{"compound": "Ti₂PbBi", "space_group": "P6̄m2", "method": "DFT-r2SCAN", "net magnetic moment [μB/atom]": 0.00}
{"compound": "Ni₂FeCl₇", "space_group": "P1", "method": "r2SCAN+rVV10", "volume [Å³/atom]": 20.8}
{"compound": "SrLaTiMoO₆", "space_group": "Pc", "method": "DFT-r2SCAN", "net magnetic moment [μB/atom]": 0.00}
{"compound": "Lu₃InS₆", "space_group": "Fdd2", "method": "DFT-HSE06", "computed band gap [eV]": 2.41}